PET-OMat-S (machine-learned potential) predicts that Pb3SSeTe(110) [I4mm] (film thickness 9.3 Å) has a surface energy γ of 0.17 J m⁻². PET-MAD-S 1.6 (machine-learned potential) predicts that the (11-20) surface of In2AlSb3 [P3m1] (9.0 Å film) has a surface energy γ of 0.50 J m⁻². PET-OMat-S (machine-learned potential) predicts that ordered GeS0.5Te0.5(010) [Cm] (film thickness 8.0 Å) has a surface energy γ of 0.21 J m⁻². MACE-MPA-0 (machine-learned potential) predicts that MoN2Ti(10-10) [P-3m1] (film thickness 12.3 Å) has a surface energy γ of 1.10 J m⁻². vdW-DF-cx gives ordered TiGa0.5Al0.5(110) [Pmmm] (film thickness 6.9 Å) (remark: doubtful: it includes the strain energy of another functional's geometry) a surface energy γ of 1.98 J m⁻². WC predicts that palladium diphosphide(001) [C2/c] (film thickness 12.4 Å) (remark: doubtful: it includes the strain energy of another functional's geometry) has a surface energy γ of 1.67 J m⁻². DFT (LDA) gives the (10-10) surface of δ′-NbN [P63/mmc] (7.6 Å film) a surface energy γ of 2.71 J m⁻². PET-OMat-S (machine-learned potential) predicts that fcc ruthenium metal(001) (film thickness 5.6 Å) has a surface energy γ of 3.07 J m⁻². rVV10 predicts that FeB-type hafnium monosilicide(100) [Pnma] (film thickness 10.2 Å) (remark: doubtful: it includes the strain energy of another functional's geometry) has a surface energy γ of 2.61 J m⁻². DFT-PBEsol predicts that Cu2PS2Sc(100) [I4/mmm] (film thickness 3.7 Å) has a surface energy γ of 0.81 J m⁻². rev-vdW-DF2 predicts that t-lanthanum niobate(001) (film thickness 11.7 Å) (remark: doubtful: it includes the strain energy of another functional's geometry) has a surface energy γ of 0.90 J m⁻². MEAM (force field) gives Co3Pd(100) [Imm2] (film thickness 6.4 Å) a surface energy γ of 2.16 J m⁻².